According to r2SCAN+rVV10, the (11-20) surface plane of 9R-SiC (space group R3m, no. 160) (against: water) has a semi-local DFT ionization potential (IP) of 6.07 eV and an EA (semi-local DFT) of 3.44 eV. As measured, SiC (4H, P63mc) has an electron affinity of 3.7 eV (approximate). As measured, SiC (cubic, F-43m) has an ionisation energy of 7 eV (photoemission threshold).

At the r²SCAN level, TlPb3Te4 (space group Pm-3m) shows a shear modulus G of 17 GPa and an E-modulus of 45 GPa.

According to r²SCAN, Hf3Zn2C2 (space group R-3m) has a shear modulus G of 82 GPa and an E-modulus of 205 GPa.

According to r²SCAN, the (110) surface of LuSc2WRu4 (space group I4/mmm) has an E_surf of 2.22 J m⁻².

According to r2SCAN+rVV10, Sc2Te3 (space group P2/m, no. 10) has a net spin moment of 0.00 Bohr magnetons per atom.

According to r²SCAN, BaRu2Si2 (space group Fddd, no. 70) has a formation energy per atom of -0.72 eV atom⁻¹.

At the r2SCAN+U level, Na2Ni3O7 (space group P-1, no. 2) shows a ρ_calc of 4.31 g cm⁻³ and a ΔE vs. competing phases of 51 meV per atom.

According to r²SCAN, the (010) surface plane of LiFe2Ir4Ga (space group Pmm2, no. 25) has a work function Φ of 3.49 eV.